Simulation summary

Formula  Case  Functional  Result
ClF3 adsorbed on bare Ir(111)  coverage 0.98 per nm², reacted: split into Cl (on Ir) and 3 × F (on Ir), 3 Cl-F bonds opened  r2SCAN+rVV10  shortest bond from adsorbate Cl to surface Ir 2.45 Å; shortest bond from adsorbate F to surface Ir 1.94 Å
AlCl4* on Al/Ir-terminated IrAl(110)  -  rev-vdW-DF2  shortest bond from adsorbate Cl to surface Ir 2.56 Å; shortest bond from adsorbate Cl to surface Al 2.67 Å; longest Al-Cl bond length within the adsorbate 2.20 Å